Calculated properties

1. methylated amorphous SiO2 (a model of SiOCH), with 2.8 Si-CH3 and 1.4 OH per nm², reaction CF3COOH → C2HO2F3(CH3)* (in which the surface's Si-C bond parts, with what it took from the surface in brackets), 1.45 nm² cell, gas at 10 Pa: transition-state theory on optB88-vdW//r2SCAN+rVV10 (remark: r2SCAN+rVV10 missed its lab check on sticking probabilities; one patch of a glass that a learned potential made; the slab may have a lower form; with estimated vibrations) lg(r_net / s⁻¹) per site, competing pathways excluded, T = 150 °C -24.8, lg(r_net / s⁻¹) per site, competing pathways excluded, T = 250 °C -20.3, lg(r_net / s⁻¹) per site, competing pathways excluded, T = 350 °C -17.2, lg(r_net / s⁻¹) per site, competing pathways excluded, T = 450 °C -15.0